First-principles data

alpha-quartz SiO₂, arsenic-phosphorus pair (As_Si–P_Si), charge -1, spin 1/2, about C1 symmetry, nucleus: O with 2 Si at 1.61 to 1.64 Å, 3.19 Å from the atom with the most spin / r²SCAN on HSE06 geometries (remark: this charge is never the stable one; in a test radical the isotropic part was over 25% off the all-electron value) / Fermi contact hyperfine coupling a_iso of ¹⁷O: -11.3 MHz / ¹⁷O anisotropic hfi parameter (A∥ − a)/2: -3.92 MHz
α-Al2O3 (R-3c), interstitial O, charge +1, spin 1/2, about C1 symmetry, nucleus: O with 1 O at 1.33 Å and 1 Al at 1.76 Å, part of the defect and with the most spin / r²SCAN on HSE06 geometries (remark: in a test radical the isotropic part was over 25% off the all-electron value) / Fermi contact hyperfine coupling a_iso of ¹⁷O: -65.9 MHz / ¹⁷O anisotropic hfi parameter (A∥ − a)/2: -95.0 MHz